Computed values

CCSD(T)//PBE0-D3(BJ) gives the gas-phase reaction CoI(CO)4 → CoI(CO)3 + CO (remark: a ground state's spin is unsure; a large T1 diagnostic) a bond dissociation enthalpy at 298 K of 77.7 kJ/mol.
PBE0-D3(BJ) gives the gas-phase reaction ZrCl(OiPr)3 → Zr(OiPr)3 + Cl (remark: not checked against measurements) a bond dissociation enthalpy at 298 K of 504.6 kJ/mol and a reaction entropy at 298 K and 1 bar of 157 J/(mol K).
r²SCAN-D4//PBE0-D3(BJ) predicts that the gas-phase reaction ZrCl3(OAc) → ZrCl3 + OAc (remark: not checked against measurements) has a bond dissociation enthalpy at 298 K of 485.9 kJ/mol.
ωB97M(2)//PBE0-D3(BJ) predicts that the gas-phase reaction SiH(NMe2)3 → Si(NMe2)3 + H has a bond dissociation enthalpy at 298 K of 397.8 kJ/mol.
CCSD(T)//PBE0-D3(BJ) gives the gas-phase reaction Sn(GeH3)Cl3 → SnCl3 + GeH3 a bond dissociation enthalpy at 298 K of 263.4 kJ/mol.
PBE0-D3(BJ) gives the gas-phase reaction Ir(acac)(chd) → Ir(acac) + chd (acac: acetylacetonato, chd: 1,3-cyclohexadiene) (remark: not checked against measurements) a bond dissociation enthalpy at 298 K of 412.6 kJ/mol and a reaction entropy at 298 K and 1 bar of 196 J/(mol K).
r²SCAN-D4//PBE0-D3(BJ) gives the gas-phase reaction Rh(allyl)(chd) → Rh(allyl) + chd (chd: 1,3-cyclohexadiene) (remark: not checked against measurements) a bond dissociation enthalpy at 298 K of 259.7 kJ/mol.
ωB97M(2)//PBE0-D3(BJ) predicts that the gas-phase reaction Sn(hmds)2 → Sn(hmds) + hmds (hmds: bis(trimethylsilyl)amido) (remark: not checked against measurements) has a bond dissociation enthalpy at 298 K of 334.4 kJ/mol.
CCSD(T)//PBE0-D3(BJ) gives the gas-phase reaction TiBr2 → TiBr + Br a bond dissociation enthalpy at 298 K of 436.2 kJ/mol.
ωB97M-V//PBE0-D3(BJ) gives the gas-phase reaction BH2(NHMe) → BH2 + NHMe (remark: not checked against measurements) a bond dissociation enthalpy at 298 K of 579.3 kJ/mol, a Gibbs energy of reaction at 298 K and 1 bar of 528 kJ/mol, a Gibbs energy of reaction at 500 K and 1 bar of 493 kJ/mol and a Gibbs energy of reaction at 700 K and 1 bar of 458 kJ/mol.
PBE0-D3(BJ) gives the gas-phase reaction WH5 → WH4 + H (remark: not checked against measurements) a bond dissociation enthalpy at 298 K of 223.8 kJ/mol and a reaction entropy at 298 K and 1 bar of 93 J/(mol K).
CCSD(T)//PBE0-D3(BJ) predicts that the gas-phase reaction YCp2(CF3) → YCp2 + CF3 (remark: not checked against measurements; the program warned about an electronic state) has a bond dissociation enthalpy at 298 K of 370.0 kJ/mol.
ωB97M-V//PBE0-D3(BJ) gives the gas-phase reaction BMe2(OiPr) → BMe(OiPr) + Me (remark: not checked against measurements) a bond dissociation enthalpy at 298 K of 434.7 kJ/mol, a Gibbs energy of reaction at 298 K and 1 bar of 386 kJ/mol, a Gibbs energy of reaction at 500 K and 1 bar of 352 kJ/mol and a Gibbs energy of reaction at 700 K and 1 bar of 318 kJ/mol.
r²SCAN-D4//PBE0-D3(BJ) gives the gas-phase reaction BMe(OMe)2 → BMe(OMe) + OMe (remark: not checked against measurements) a bond dissociation enthalpy at 298 K of 524.1 kJ/mol.
CCSD(T)//PBE0-D3(BJ) predicts that the gas-phase reaction AlCl3(PMe3) → AlCl3 + PMe3 has a bond dissociation enthalpy at 298 K of 145.6 kJ/mol.
ωB97M-V//PBE0-D3(BJ) gives the gas-phase reaction Ru(OAc)3 → Ru(OAc)2 + OAc (remark: not checked against measurements) a bond dissociation enthalpy at 298 K of 331.1 kJ/mol, a Gibbs energy of reaction at 298 K and 1 bar of 272 kJ/mol, a Gibbs energy of reaction at 500 K and 1 bar of 231 kJ/mol and a Gibbs energy of reaction at 700 K and 1 bar of 191 kJ/mol.